DFT results

Formula, Space group, Case, Theory, DOS near EF (about ±0.4 eV) [states/eV per atom]
rhombohedral Ti3Ni4, R-3, "Zr atom occupying a Ni lattice site (8-fold site), 12.5% Zr", r²SCAN+SOC, 0.973
orthorhombic LaYRh4Si4, Cmmm, "Ga atom occupying a Si lattice site (site 1 of 2), 1 in 12", HSE06, 0.326